Simulation summary

| formula | symmetry | case | functional | remark | magnetic moment [Bohr magnetons per atom] | experimental value |
|---|---|---|---|---|---|---|
| Co7Ag | #225 | - | LDA (VWN) | - | 1.43 | - |
| CoNi4 | I4/m | - | HSE06 | - | 1.05 | - |
| CaMn2O3 | #65 | at the lattice parameters of CaCu2O3 | r²SCAN | - | 1.21 | - |
| BaMnSb | #129 | - | v2-sregTM | not the ground state | 1.32 | - |
| Co2NiAg3 | #156 | - | TPSS | - | 0.69 | - |
| BaSrPbRuO6 | #216 | - | PBEsol | not the ground state | 0.32 | - |
| MoMnFeZn | #216 | biaxial ε∥ = -1.5%, (001) plane | PBEsol+SOC | - | 0.22 | - |
| CrBiO3 | #221 | - | r²SCAN | not the ground state | 0.60 | CrBiO3 (C2/c): saturation moment per atom = 0.01 μB (in a saturating field, approximate weak net moment of antiferromagnet, below 120 K) |
| Np2Te5 | #137 | +1.5% axial strain in the [110] direction | optB86b-vdW | doubtful: the k-mesh, or the interpolation on it, may be too coarse | 0.91 | - |
| PtNi5 | P-62m | - | r²SCAN | - | 0.68 | - |
| Pt2Ni | #164 | - | r2SCAN+rVV10 | - | 0.58 | - |
| TiNbF6 | #225 | - | PBEsol | doubtful: a missing or small moment may come from starting with too little spin, or none | 0.05 | - |
| CoIn | #12 | - | HSE06 | - | 0.83 | - |
| VTe | #63 | +1.2% axial strain in the [100] direction | r²SCAN | - | 0.00 | - |
| Ti2AgAl3 | #194 | - | SCAN | - | 0.31 | - |
| Gd2Pd6In | #164 | +1.5% axial strain in the [0001] direction | HSE06 | - | 1.61 | - |